Calculated properties

formula	symmetry	functional	absorption cross section per unit volume of a small sphere in water from 400 to 700 nm [μm²/μm³]	absorption cross section per unit volume of a small sphere in water from 700 to 1350 nm [μm²/μm³]
TiPdAuAl	F-43m	DFT-r2SCAN	14	8.0
LaRu2Ga2	I4/mmm	DFT-r2SCAN	14	4.0
Mn6FeIr	P4/mmm, tetragonal	DFT-r2SCAN	11	3.2
Ti6MnGe2	P-62m	DFT-r2SCAN	14	4.7
Hf4NiCuP2	Pm, monoclinic	DFT-r2SCAN	14	7.2
Pd8Sn2As	P4/mmm, tetragonal	DFT-r2SCAN	16	3.4
La5S7	C2/m, monoclinic	r²SCAN+rVV10	1.8	5.2
Zr5Co2Pt	I4/mcm, tetragonal	DFT-r2SCAN	14	4.1
CoNiPd2As2	Ibam, orthorhombic	DFT-r2SCAN	15	6.2
Nb2NiSi2	Immm, orthorhombic	DFT-r2SCAN	13	4.7
Pt6InSb	P4/mmm, tetragonal	DFT-r2SCAN	9.1	2.0
Ti6Ni16Ge7	Fm-3m, cubic	DFT-r2SCAN	13	4.8
SrAuAl4Ge2	R-3m, rhombohedral	DFT-r2SCAN	8.8	6.6
TaAu8	I4/mmm	DFT-r2SCAN	22	3.7
Sc2Pt7Al12	P-6, hexagonal	DFT-r2SCAN	19	4.2
La2Ni4AuAs3	P-4m2, tetragonal	DFT-r2SCAN	18	6.6
CaZn3	R-3m	DFT-r2SCAN	22	3.0
Sr2NiAsO6	Fm-3m	r²SCAN+U	1.7	17
La2RuZn3	R-3m, rhombohedral	DFT-r2SCAN	14	4.8
KCuZrTe2Se	Cmcm, orthorhombic	r²SCAN+rVV10	15	3.3
Mg2In8Bi	P4/mmm, tetragonal	DFT-r2SCAN	5.4	1.4
LaRu2SiC	Cmcm	DFT-r2SCAN	13	6.2
Sr4LaY3Te8	R-3m, rhombohedral	r²SCAN+rVV10	7.0	24
Sr2Au3In4Bi	P-4m2, tetragonal	DFT-r2SCAN	18	5.1
Nb2RuSi2	P4/mbm, tetragonal	DFT-r2SCAN	7.7	3.2
Sr3Pd3Al8	Immm, orthorhombic	DFT-r2SCAN	17	4.9
TiVMoCo	F-43m, cubic	DFT-r2SCAN	7.5	2.7
Y4RhTe2Se	P2/m	r²SCAN+rVV10	12	13
beta-Ti3Au	-	DFT-r2SCAN	18	2.8
NiIrTe6	R-3	DFT-r2SCAN	14	3.5
Nb9Pt4Ge	I4/mcm	DFT-r2SCAN	11	3.4
SrCaCuGe2Si	Fmmm, orthorhombic	DFT-r2SCAN	11	5.5